Calculated properties

MACE-MPA-0 (machine-learned potential) gives ordered Sn0.125Si0.375Ge0.5 (P3m1) (biaxially strained by +2.4% in the (0001) plane) a strain energy per atom of 11.08 meV/atom and a half-trace of the in-plane stress tensor (compression negative) of 3.026 GPa.

DFT-r2SCAN predicts that ordered Sn0.25Ge0.75 (P-3m1) (biaxially strained by +1.6% in the (0001) plane) has a strain energy per atom of 5.807 meV/atom and a half-trace of the in-plane stress tensor (compression negative) of 2.167 GPa.

PET-OMAD-S (machine-learned potential) predicts that Ba4BiAs (Cmcm) (+1.5% biaxial strain in the (100) plane) has a strain energy per atom of 3.391 meV/atom and a half-trace of the in-plane stress tensor (compression negative) of 0.881 GPa.

MACE-MPA-0 (machine-learned potential) gives VW2 (Fmmm) (biaxially strained by +0.8% in the (001) plane) a strain energy per atom of 2.987 meV/atom and a half-trace of the in-plane stress tensor (compression negative) of 3.832 GPa.